Task: estimate the DFT (r2SCAN) result for Cd₃Sn₂Se₂Te₃ in R3m (in the unit cell of Sn₂Ge₃Se₂Te₃).
Answer: density of states within about 0.2 eV of the Fermi level 0.136 states/eV per atom

Q: What does rMS-RPBEl give for Al₄V₃MnY₂C₂ in Fmmm (remark: not the ground state)?
A: The net moment is 0.32 μB per atom.

Q: What does WC give for CoTiGe in P-62m ((0001) plane strained biaxially by +3.6%)?
A: The spin polarisation near the Fermi level is 4.30 % and the largest spin moment on one atom is 0.473 μB.

Task: estimate the hybrid DFT (HSE06) result for double perovskite TaLa₂NaO₆ (sheared by +2.25% between the [010] and [100] axes).
Answer: calculated smallest direct gap 5.904 eV, energy relative to the unstrained cell 1.208 meV/atom and shear stress 1.235 GPa